First-principles data

Calculations on MgSc2TaN4 (No. 10) with DFT (r2SCAN) yield an average net Bader charge per Mg atom of 1.72 e, an average net Bader charge per Sc atom of 1.83 e, an average net Bader charge per Ta atom of 2.37 e and an average net Bader charge per N atom of -1.94 e.
Calculations on SrAgIn11 (C2/m) with DFT (r2SCAN) yield an average net Bader charge per Sr atom of 1.42 e, an average net Bader charge per Ag atom of -0.37 e and an average net Bader charge per In atom of -0.09 e.
Calculations on KMg6(P3O10)(P2O7)2 (P21/m) with DFT (r2SCAN) yield an average net Bader charge per K atom of 0.89 e, an average net Bader charge per Mg atom of 1.79 e, an average net Bader charge per P atom of 3.89 e and an average net Bader charge per O atom of -1.62 e.
With r2SCAN+rVV10, we obtain for K4Ge(P2S6)2 (C2/c) an average net Bader charge per K atom of 0.85 e, an average net Bader charge per Ge atom of 1.39 e, an average net Bader charge per P atom of 1.46 e and an average net Bader charge per S atom of -0.89 e.